First-principles data

## triclinic C6H8N12Zn in P-1
r2SCAN+rVV10 results
mean Bader basin volume (Zn): 10.6 Å³
mean Bader basin volume (C): 8.4 Å³
mean Bader basin volume (N): 13.8 Å³
mean Bader basin volume (H): 5.4 Å³

## monoclinic C6H4Cl2N2NiO in P2/c
r2SCAN+rVV10 results
mean Bader basin volume (Ni): 9.6 Å³
mean Bader basin volume (C): 10.0 Å³
mean Bader basin volume (O): 11.7 Å³
mean Bader basin volume (N): 10.8 Å³
mean Bader basin volume (H): 5.7 Å³
mean Bader basin volume (Cl): 27.8 Å³